Calculated properties

- monoclinic HfO₂ (No. 14), Sc_Hf–Cuᵢ center, charge +1, spin 1/2, about C1 symmetry, nucleus: Cu with 4 O at 1.90 to 1.93 Å, 1 Sc at 2.51 Å and 1 Hf at 2.59 Å, part of the defect and with the most spin: HSE06 (remark: transition-metal guests' couplings missed their lab check; much of the isotropic part may be the PAW potential's error; the orbital term is left out, and may be large) isotropic ⁶³Cu hyperfine coupling a -368 MHz